DFT results

Phosphorus at the cobalt position in cobalt monosilicide (P213) was studied in r2SCAN (remark: not checked against measurements; may not be converged with the cell's size), where its formation energy relative to that of P's most stable site (extreme Co-rich limit, where a native defect costs no energy) equals 5.63 eV, its formation energy relative to that of P's most stable site (extreme Si-rich limit, where a native defect costs no energy) equals 2.27 eV and its formation energy relative to that of P's most stable site (chemical potentials midway between their two extremes) equals 3.95 eV.